DFT results

Crystal  System  Method  Remark  Total electron-impact ionization cross section at 10 eV [Å²]  Total electron-impact ionization cross section at 12 eV [Å²]  Total electron-impact ionization cross section at 15 eV [Å²]  Total electron-impact ionization cross section at 20 eV [Å²]  Total electron-impact ionization cross section at 30 eV [Å²]  Total electron-impact ionization cross section at 50 eV [Å²]
gaseous SbCl2(NMe2)  name: dichloro(dimethylamido)antimony  binary-encounter-Bethe (BEB) theory on Hartree-Fock orbitals with an ωB97M-V threshold  not checked against measurements  0.194  0.726  2.58  6.63  12.3  16.9
gaseous AlMe2(SMe)  name: (methanethiolato)dimethylaluminium  binary-encounter-Bethe (BEB) theory on Hartree-Fock orbitals with an ωB97M-V threshold  not checked against measurements  0.226  1.03  2.70  6.55  11.6  15.2
gaseous PH2(OiPr)  name: isopropoxyphosphine  binary-encounter-Bethe (BEB) theory on Hartree-Fock orbitals with an ωB97M-V threshold  not checked against measurements  0.0467  0.422  1.41  4.18  8.49  12.2
gaseous PH(OH)  name: hydrido(hydroxo)phosphorus  binary-encounter-Bethe (BEB) theory on Hartree-Fock orbitals with an ωB97M-V threshold  not checked against measurements  0.199  0.531  1.18  2.32  4.03  5.36
gaseous SiMe3(dmae)  name: (2-dimethylaminoethoxy)trimethylsilane  binary-encounter-Bethe (BEB) theory on Hartree-Fock orbitals with an ωB97M-V threshold  not checked against measurements  0.266  0.761  2.47  7.98  16.5  23.8
gaseous cyclopentanone  -  binary-encounter-Bethe (BEB) theory on Hartree-Fock orbitals with an ωB97M-V threshold  not checked against measurements  0.0752  0.301  1.04  3.44  7.60  11.4
gaseous TiHCl2  name: dichlorohydridotitanium  binary-encounter-Bethe (BEB) theory on Hartree-Fock orbitals with an ωB97M-V threshold  not checked against measurements; Hartree-Fock's electronic state may differ from DFT's  0.0563  0.221  1.29  3.85  6.98  9.35
gaseous SiEtCl  name: chloro(ethyl)silicon  binary-encounter-Bethe (BEB) theory on Hartree-Fock orbitals with an ωB97M-V threshold  not checked against measurements  0.311  0.802  2.11  4.95  8.80  11.7
gaseous InCp  name: (cyclopentadienyl)indium  binary-encounter-Bethe (BEB) theory on Hartree-Fock orbitals with an ωB97M-V threshold  not checked against measurements  1.02  2.37  4.07  7.11  11.3  14.8
gaseous COI2  name: diiodooxocarbon  binary-encounter-Bethe (BEB) theory on Hartree-Fock orbitals with an ωB97M-V threshold  not checked against measurements  0.0478  0.949  3.11  5.99  9.63  12.1
gaseous CoMe(CO)  name: carbonyl(methyl)cobalt  binary-encounter-Bethe (BEB) theory on Hartree-Fock orbitals with an ωB97M-V threshold  not checked against measurements; Hartree-Fock's electronic state may differ from DFT's  0.128  0.425  1.05  2.64  5.25  7.62
gaseous Y(SiH3)Cl2  name: dichloro(silyl)yttrium  binary-encounter-Bethe (BEB) theory on Hartree-Fock orbitals with an ωB97M-V threshold  not checked against measurements; Hartree-Fock's electronic state may differ from DFT's  0.243  0.747  2.93  6.86  11.5  14.6
gaseous Ga(tBu)3  name: tris(tert-butyl)gallium  binary-encounter-Bethe (BEB) theory on Hartree-Fock orbitals with an ωB97M-V threshold  not checked against measurements  0.805  1.58  4.35  12.0  23.6  33.3
gaseous Mo(O2CH)2  name: bis(formato)molybdenum  binary-encounter-Bethe (BEB) theory on Hartree-Fock orbitals with an ωB97M-V threshold  not checked against measurements; Hartree-Fock's electronic state may differ from DFT's  0.116  0.388  1.30  3.49  7.47  11.3
gaseous GeCl3(NiPr2)  name: trichloro(diisopropylamino)germane  binary-encounter-Bethe (BEB) theory on Hartree-Fock orbitals with an ωB97M-V threshold  not checked against measurements  0.207  0.511  2.54  9.02  18.6  26.9
gaseous GaF(NH2)  name: amidofluorogallium  binary-encounter-Bethe (BEB) theory on Hartree-Fock orbitals with an ωB97M-V threshold  not checked against measurements  0.0724  0.303  0.792  1.89  3.70  5.44
gaseous SiCl2(C2H4)  name: dichloro(ethylene)silicon  binary-encounter-Bethe (BEB) theory on Hartree-Fock orbitals with an ωB97M-V threshold  not checked against measurements  0.0823  0.446  1.69  4.92  9.50  13.2
gaseous IrBr(CO)2  name: bromodicarbonyliridium  binary-encounter-Bethe (BEB) theory on Hartree-Fock orbitals with an ωB97M-V threshold  not checked against measurements; Hartree-Fock's electronic state may differ from DFT's  0.0919  0.615  2.25  4.88  9.12  12.8
gaseous ZnMe(nPr)  name: methyl(propyl)zinc  binary-encounter-Bethe (BEB) theory on Hartree-Fock orbitals with an ωB97M-V threshold  not checked against measurements  0.180  0.590  1.93  5.05  9.55  13.3
gaseous AgH  name: silver monohydride  binary-encounter-Bethe (BEB) theory on Hartree-Fock orbitals with an ωB97M-V threshold  not checked against measurements; Hartree-Fock's electronic state may differ from DFT's  0.146  0.545  1.13  2.42  4.04  5.28
gaseous Mg(OH)(OiPr)  name: hydroxo(isopropoxo)magnesium  binary-encounter-Bethe (BEB) theory on Hartree-Fock orbitals with an ωB97M-V threshold  not checked against measurements  0.138  0.611  1.89  4.89  9.37  13.2
gaseous nHexNH2  name: hexylamine  binary-encounter-Bethe (BEB) theory on Hartree-Fock orbitals with an ωB97M-V threshold  not checked against measurements  0.0811  0.348  1.80  5.69  11.8  17.1
gaseous Ti(NHMe)(OMe)3  name: trimethoxo(methylamido)titanium  binary-encounter-Bethe (BEB) theory on Hartree-Fock orbitals with an ωB97M-V threshold  not checked against measurements; Hartree-Fock's electronic state may differ from DFT's  0.249  0.612  2.21  6.18  12.9  19.0
gaseous IrMe(CO)3  name: tricarbonyl(methyl)iridium  binary-encounter-Bethe (BEB) theory on Hartree-Fock orbitals with an ωB97M-V threshold  not checked against measurements; Hartree-Fock's electronic state may differ from DFT's  0.249  0.898  2.34  5.07  10.1  14.7
gaseous Te(tBu)  name: (tert-butyl)tellurium  binary-encounter-Bethe (BEB) theory on Hartree-Fock orbitals with an ωB97M-V threshold  not checked against measurements  0.711  1.84  3.59  7.10  11.9  15.4
gaseous SnOBr2  name: dibromooxotin  binary-encounter-Bethe (BEB) theory on Hartree-Fock orbitals with an ωB97M-V threshold  not checked against measurements  0.00935  0.226  1.83  4.92  8.76  11.7
gaseous Al(allyl)3  name: tris(allyl)aluminium  binary-encounter-Bethe (BEB) theory on Hartree-Fock orbitals with an ωB97M-V threshold  not checked against measurements  0.680  1.86  4.31  9.68  17.6  24.0
gaseous c-Si5H10  name: cyclopentasilane  binary-encounter-Bethe (BEB) theory on Hartree-Fock orbitals with an ωB97M-V threshold  not checked against measurements  0.142  1.23  4.26  9.49  16.3  20.1
gaseous WO2I  name: iododioxotungsten  binary-encounter-Bethe (BEB) theory on Hartree-Fock orbitals with an ωB97M-V threshold  not checked against measurements; Hartree-Fock's electronic state may differ from DFT's  0.0264  0.327  1.61  4.15  7.56  10.2
gaseous LaMe3  name: trimethyllanthanum  binary-encounter-Bethe (BEB) theory on Hartree-Fock orbitals with an ωB97M-V threshold  not checked against measurements; Hartree-Fock's electronic state may differ from DFT's  1.25  2.59  4.83  8.65  13.2  16.6
gaseous SOBr  name: bromooxosulfur  binary-encounter-Bethe (BEB) theory on Hartree-Fock orbitals with an ωB97M-V threshold  not checked against measurements  0.0321  0.205  1.16  2.87  5.35  7.42
gaseous Si(SiH3)Cl2  name: dichloro(silyl)silicon  binary-encounter-Bethe (BEB) theory on Hartree-Fock orbitals with an ωB97M-V threshold  not checked against measurements  0.293  0.610  2.02  5.45  9.95  13.1